alpha-cristobalite SiO2 (101) surface, single silanol coverage 4.9 /nm², reaction O-TaCl4* + H2O → O-TaCl3(OH)* + HCl (co-reactant's ligand exchange; following O-H* + TaCl5 → O-TaCl4* + HCl; the grafted Ta is bonded to one O and one OH of the surface), 1.63 nm² slab cell by r2SCAN+rVV10 (remark: not checked against measurements) => adsorption energy before reaction (negative if bound) -1.23 eV, reaction energy (from the separated reactants to the separated products) 0.07 eV, reaction energy (from the separated reactants to the separated products, at the best site found) -0.15 eV, reaction energy (from the separated reactants to the adsorbed products, before desorption) -0.37 eV, desorption energy of the gaseous product 0.44 eV
H-terminated Si(100)-(2×1) with one H per dimer atom, reaction Si-H* + MoO2Cl2 → Si-Cl* + MoHO2Cl (ligand's swap with surface hydrogen), 1.18 nm² slab cell by RPBE//r2SCAN+rVV10 (remark: not checked against measurements) => adsorption energy before reaction (negative if bound) 0.42 eV, reaction energy (from the separated reactants to the separated products) 0.57 eV, reaction energy (from the separated reactants to the adsorbed products, before desorption) 0.92 eV, desorption energy of the gaseous product -0.34 eV